Computed values

| Compound | Case | Theory | Remark | Result |
|---|---|---|---|---|
| SiH2I2 adsorbed on OH-terminated 4H-SiC(0001), with one OH on each top Si atom | 1.02 intact molecules per nm² | HSE06-D3//r2SCAN+rVV10 | not checked against measurements; an idealized termination | E_ads (negative for stable adsorption) -0.54 eV |
| clean Mo(110) vs. amorphous SiO2 with 4.1 OH/nm² | initial uptake of HfCl4 after the inhibitor bis(dimethylamino)dimethylsilane (100 Pa; a layer with a one-molecule gap in each cell wherever it stays), precursor supplied at 10 Pa | transition-state theory on r2SCAN+rVV10 (no better than guessing on published processes) | this method missed its lab check on sticking probabilities; first steps on ideal surfaces, not a film's selectivity; one patch of a glass that a learned potential made; the slab has a lower form; this approach missed its lab check on selectivity; uptake on Mo(110) may be too high; uptake on SiO2 may be too high | orders of magnitude by which uptake on Mo(110) is faster than on SiO2 at 150 °C 0.1; orders of magnitude by which uptake on Mo(110) is faster than on SiO2 at 250 °C 0.5; orders of magnitude by which uptake on Mo(110) is faster than on SiO2 at 350 °C 1.1 |
| monoclinic (P21/c) Hf0.5Zr0.5O2 with Er on 6.25% of the cation sites and compensating vacancies on 1.56% of the O sites | stress-free, one quasi-random Hf15Zr15Er2O63 cell | r2SCAN meta-GGA | not checked against measurements | pseudocubic short-axis length 5.166 Å; intermediate axis length of the pseudocubic unit cell 5.208 Å; longest pseudocubic lattice constant 5.334 Å |
| aqueous half-reaction [SnCl(OH)3(H2O)2] + 2 H⁺ + 2 e⁻ ⇌ [SnCl(OH)(H2O)2] + 2 H2O | - | DLPNO-CCSD(T)/CBS//B3LYP-D4 plus ωB97M-V/SMD solvation with no outer waters | the same calculation in ωB97M-V/SMD missed its lab check; the method's mean absolute error on like measurements is 0.29 V | standard reduction potential E° versus the standard hydrogen electrode 0.29 V |